Calculated properties

Formula, Case, Method, Remark, Result
amorphous InGaZnO4 (cooled at 270 K/ps), "Zn atom (bonded to 4 O; 2.62 Å from the defect) at interstitial H (charge +1; as a hydroxyl; nearest metals Ga at 2.4 Å, Zn at 2.5 Å, Zn at 2.6 Å, In at 2.9 Å and Zn at 2.9 Å)", HSE06 on r2SCAN geometries, such values missed their lab check; a learned potential made the glass; includes a lasting rearrangement of the glass, C_Q (e²qQ/h) of ⁶⁷Zn 39.1 MHz
amorphous In-Ga-Zn oxide (In:Ga:Zn = 2:1:1), "Zn atom (bonded to 5 O; 2.34 Å from the defect) at interstitial H (charge +1; as a hydroxyl; nearest metals Zn at 2.3 Å, Zn at 2.3 Å, In at 2.6 Å, Ga at 2.8 Å and In at 3.0 Å)", LAK on r2SCAN geometries, such values missed their lab check; a learned potential made the glass, C_Q (e²qQ/h) of ⁶⁷Zn 8.8 MHz
amorphous In-Ga-Zn oxide (In:Ga:Zn = 1:3:2), "Zn atom (bonded to 4 O; 3.76 Å from the defect) at an O vacancy holding two H (charge +2; as one H on metal and a hydroxyl; the missing O was bonded to 2 Ga and 1 Zn; nearest metals Ga at 1.7 Å, Zn at 1.9 Å, Ga at 2.5 Å, Ga at 3.1 Å and In at 3.5 Å)", HSE06 on r2SCAN geometries, such values missed their lab check; a learned potential made the glass, C_Q (e²qQ/h) of ⁶⁷Zn 23.9 MHz
amorphous indium gallium zinc oxide with an atomic ratio of In:Ga:Zn = 3:1:2, "Zn atom (bonded to 4 O; 3.76 Å from the defect) at an O vacancy holding one H (charge +1; as H on metal; the missing O was bonded to 3 In; nearest metals In at 2.0 Å, In at 2.3 Å, In at 2.5 Å, Zn at 3.6 Å and In at 3.7 Å)", r2SCAN, such values missed their lab check; a learned potential made the glass, C_Q (e²qQ/h) of ⁶⁷Zn 26.1 MHz; electric field gradient asymmetry parameter 0.17